* amorphous In-Ga-Zn-O (In:Ga:Zn = 1:3:6), O atom (bonded to 1 In, 1 Ga and 2 Zn at 1.93 to 2.15 Å), melt-quench model no. 4, without defects: HSE06 on r2SCAN geometries (remark: such values missed their lab check; a learned potential made the glass) ¹⁷O quadrupolar coupling constant C_Q -3.03 MHz
* amorphous SiO2 with 4.1 OH per nm², reaction Ru(dmbd)(CO)3 → Ru(dmbd)(CO)2* + CO (Ru(dmbd)(CO)3 = tricarbonyl(2,3-dimethylbutadiene)ruthenium) at a full inhibitor layer of (dimethylamino)trimethylsilane (bound by SiMe3(NMe2) + H* → SiC3H9* + C2H7N; 2.8 per nm²), less one molecule per cell,, 1.45 nm² cell, gas at 10 Pa: transition-state theory on r2SCAN+rVV10 (remark: not checked against measurements; a spectator ligand has slipped on or left its metal; from a constrained structure, not a true saddle; one patch of a glass that a learned potential made; the constraint may raise the top; the slab has a lower form; the true top may be higher; with estimated vibrations) common logarithm of the net per-site reaction rate in s⁻¹ at 150 °C, competition from other reactions ignored -30.8, common logarithm of the net per-site reaction rate in s⁻¹ at 250 °C, competition from other reactions ignored -25.6, common logarithm of the net per-site reaction rate in s⁻¹ at 350 °C, competition from other reactions ignored -22.0
* A-La2O3, V_{O}–V_{O} pair, charge -2, spin 1, on the O site with 6 La at a mean 2.73 Å and the O site with 4 La at a mean 2.39 Å, about Cs symmetry, nucleus: O with 4 La at 2.32 to 2.43 Å, 4.58 Å from the atom with the most spin, mean of 2 alike: r2SCAN on HSE06 geometries quadrupolar coupling constant χ of oxygen-17 0.90 MHz, ∫(ρ↑ − ρ↓) dV over the atom's Voronoi cell 0.032 electrons
* substitutional fluorine impurity (F_O) in amorphous InGaZnO4, at an O site originally bonded to In at 2.06 Å, Zn at 2.16 Å, In at 2.21 Å, In at 2.24 Å, Fermi level at the conduction band minimum, against ½F2 and ½O2: HISS (remark: a learned potential made the glass; not checked against measurements; one site in one model) energy required to form the defect in charge state +1 -0.60 eV